{"formula": "amorphous HfO2 with 6.7 OH per nm²", "case": "reaction Hf(NMe2)4 → HfC8H24N4(H)* (in which the surface's O-H bond parts, with what it took from the surface in brackets; Hf(NMe2)4 = tetrakis(dimethylamido)hafnium) at a full inhibitor layer of dichlorodimethylsilane (bound by SiMe2Cl2 + H* → SiC2H6Cl* + HCl; 3.3 per nm²), less one molecule per cell,, 1.19 nm² cell", "xc": "HSE06-D3(BJ)//r²SCAN+rVV10", "remark": "not checked against measurements; a product has no bond to the surface, and might desorb; one patch of a glass that a learned potential made", "adsorbed-product state energy with respect to the isolated reactants [eV]": -0.61}